First-principles data

According to r2SCAN, LaTeF (P6$_3$/mmc) has a nearest neighbours (La–F) of 2.49 Å and a nearest neighbours (La–Te) of 3.37 Å. According to r2SCAN, BaY2PdO5 (P4/mbm) has a nearest neighbours (Pd–O) of 2.00 Å, a nearest neighbours (Y–O) of 2.22 Å and a nearest neighbours (Ba–O) of 2.93 Å. At the r2SCAN level, Bi$_{14}$O$_{16}$(SO$_2$)(SO$_4$)$_4$ (C2) shows a nearest neighbours (S–O) of 1.46 Å and a nearest neighbours (Bi–O) of 2.08 Å. According to r2SCAN, ordered Ba$_{0.5}$Ca$_{0.5}$CO$_3$ (P2$_1$/m) has a nearest neighbours (C–O) of 1.27 Å, a nearest neighbours (Ca–O) of 2.31 Å and a nearest neighbours (Ba–O) of 2.74 Å. At the r2SCAN level, La$_2$SiO$_5$ (C2/c) shows a nearest neighbours (Si–O) of 1.62 Å and a nearest neighbours (La–O) of 2.38 Å. According to r2SCAN+U, Fe2SiO4 (Pnma) has a nearest neighbours (Si–O) of 1.63 Å and a nearest neighbours (Fe–O) of 2.06 Å. According to r2SCAN+rVV10, ordered Mg$_{0.2}$Cd$_{0.8}$S (I$\bar{4}$) has a nearest neighbours (Mg–S) of 2.44 Å and a nearest neighbours (Cd–S) of 2.53 Å. At the r2SCAN+U level, GeV$_3$O$_9$ (Cc) shows a nearest neighbours (V–O) of 1.68 Å and a nearest neighbours (Ge–O) of 1.86 Å.